Simulation summary

1. FeSc3Zn2 in P4/mmm: r²SCAN+SOC anisotropy constant K -0.040 MJ/m³, magnetic anisotropy ΔE -0.026 meV per magnetic atom